formula	symmetry	system	functional	calculated E_gap [eV]	lab value
RuCu3Al6	P3m1, No. 156	+2.4% shear deformation between [1-100] and [0001]	r²SCAN	0.0	-
MgTl2CdF6	P4/mmm, No. 123	external pressure of 3 GPa	M06-HF	11.3	-
CsTl2NbS4	I-42m	-	r²SCANh	3.5	-
rock-salt tantalum nitride	-	external pressure of 5 GPa	HSE	0.0	TaN (NaCl type, Fm-3m) at ambient pressure: band gap 0 eV (a metal, no gap)
CaRuO4	I4_1/amd, No. 141	-	r²SCANh	2.1	-
antiperovskite Ca3SnO	-	biaxially strained by +1.5% in the (110) plane	QSGW	0.8	-
B19 MoRh	-	-	WC	0.0	MoRh (phase not stated): band gap 0 eV (a metal, no gap)
Ti6MnCo	I4/mmm, No. 139	external pressure of 6 GPa	rMS-RPBEl	0.0	-
InGa5B2P8	R3m, No. 160	-0.8% strain applied along the [0001] axis	HSE	0.8	-
Zr4N3	R3m, No. 160	biaxially strained by -0.8% in the (0001) plane	GGA-PBEsol	0.0	-
Mo3Au5	Cmmm	-	optB88-vdW	0.0	-
PdFe5B2	Immm, No. 71	FM	TASK	0.0	-
In5GaAlN7	R3m, No. 160	-1.5% strain applied along the [0001] axis	HSE03	1.5	-
KInAs	C2/m, No. 12	in the RbInAs lattice	TM	0.4	-
Ca3CuN2O	P4/mmm, No. 123	+3% strain applied along the [001] axis	r²SCAN	0.0	-
CrPt4	P-1, No. 2	biaxially strained by -2.4% in the (100) plane	MGGAC	0.0	-